DFT results

compound; symmetry; theory; width of hyperbolic range [eV]; mean interband ε2 from 800 to 2500 nm
BaCuZn; #194; r2SCAN; 0.00; 30
Rh5Zn; #12; r2SCAN; 0.00; 103
Ga6AlSn; #123; r2SCAN; 0.00; 85
Y2PdAg6; #12; r2SCAN; 0.00; 29
MgIrSb; #62; r2SCAN; 0.00; 31
TaNbAuZn; #35; r2SCAN; 0.00; 52
La4Y3ScSe8; R-3m; r2SCAN+rVV10; 0.00; 5.8
Mg2ZnGa2; #38; r2SCAN; 0.00; 40
In (indium); #63; r2SCAN; 0.00; 52
Fe6Ge2B; #189; r2SCAN; 0.00; 44
Hf2Cu2Zn; P4/mbm; r2SCAN; 0.00; 32
Ba3Zn2Ga3; #12; r2SCAN; 0.00; 33